With SevenNet-0 (machine-learned potential), we obtain for InAl<sub>4</sub>N<sub>2</sub>As<sub>3</sub> (R3m) (remark: without LO-TO splitting) a highest optical phonon frequency at Γ of 664 cm^-1. Calculations on TiMnPd6 (P4/mmm) (at 10 GPa) with PBEsol yield a bulk elastic modulus of 243 GPa. Calculations on Pd<sub>2</sub>GeSi (P2<sub>1</sub>) with PBEsol (remark: doubtful: it relaxed to a cell whose proportions differ from the given one's by over 8%) yield an E<sub>f</sub> of -0.43 eV atom⁻¹. With revPBE0, we obtain for C<sub>2</sub>H<sub>9</sub>N<sub>4</sub>O<sub>4</sub>P (Cc) (at p = 2 GPa) a calculated energy gap of 7.29 eV. With MS-PBEl, we obtain for Ni<sub>2</sub>Cu<sub>4</sub>Al<sub>9</sub> (P-3m1) an E<sub>f</sub> of -0.37 eV atom⁻¹. With r²SCAN, we obtain for SrFeBi<sub>2</sub>O<sub>6</sub> (R3) (uniaxially strained by +1% along [0001]) a cell volume per atom of 14.7 A^3/atom. With PBEsol, we obtain for Ba<sub>2</sub>VO<sub>3</sub> (C2/m) a cell volume per atom of 15.5 A^3/atom. With PBEsol, we obtain for Na<sub>2</sub>SrSe<sub>2</sub> (P-3m1) (remark: without LO-TO splitting) a highest optical phonon frequency at Γ of 191 cm^-1. With GAM, we obtain for Hf2Ti2NbN5 (R-3m) (+2.4% biaxial strain in the (0001) plane) a N(E) within ~0.2 eV of E<sub>F</sub> of 0.395 states/eV per atom. With rev-vdW-DF2, we obtain for Te2Se (P-3m1) an E<sub>f</sub> of 0.02 eV atom⁻¹. With HSE06, we obtain for La<sub>2</sub>PdZnP<sub>2</sub>O<sub>2</sub> (P-4m2) a calculated energy gap of 0.00 eV. Calculations on Ca<sub>2</sub>MgSO<sub>6</sub> (Fm-3m) with mBJ yield an effective mass of electrons of 0.55 mₑ. Calculations on Sn<sub>3</sub>Ni<sub>2</sub> (P-3m1) with PBEsol yield a calculated energy gap of 0.00 eV. With WC, we obtain for Ti<sub>4</sub>TaC<sub>5</sub> (I4/m) (at p = 15 GPa) a N(E) within ~0.2 eV of E<sub>F</sub> of 0.218 states/eV per atom. Calculations on Ti<sub>4</sub>AlC<sub>2</sub>O (P-6m2) with PBEsol yield an elastic stiffness c33 of 352.2 GPa, an elastic stiffness c44 of 128.2 GPa, a Poisson's ratio (Voigt–Reuss–Hill average) of 0.197, a v<sub>L</sub> (polycrystal) of 8.923 km/s, a S-wave velocity of the polycrystalline material of 5.483 km/s and a Debye temperature from elastic constants of 795.1 K. Calculations on Ag<sub>2</sub>SnBiTe<sub>4</sub> (Imma) (Imma configuration, 62% heteroatomic pairs) with PET-MAD-S 1.6 (machine-learned potential) yield an E<sub>f</sub> of -0.14 eV atom⁻¹.